Computed values

formula & space group & case & method & result & lab value \\
\hline
AuCuIn2 & P-3m1 & - & r²SCAN & N(E) within ~0.2 eV of EF 0.417 states/eV per atom; ⟨vF⟩ 10.33 10⁵ m/s; G_Hill 17.78 GPa; E_VRH 49.84 GPa; single-crystal elastic constant C11 94.55 GPa; single-crystal elastic constant C12 80.01 GPa & - \\
rocksalt lithium fluoride & - & +2% biaxial strain in the (111) plane & GGA-PBEsol & lattice parameter along the a axis 4.045 Å; mass per unit volume 2.604 g/cm3; average nearest-neighbour interatomic distance 2.023 Å; distance from fluorine to the closest atom in its first coordination shell 2.023 Å; distance from fluorine to the furthest atom in its first coordination sphere 2.023 Å; (111) out-of-plane strain -0.857 % & unstrained LiF (halite type, Fm-3m): density 2.638 g/cm³ (X-ray density); unstrained LiF (rock-salt, Fm-3m): a = 4.03 Å \\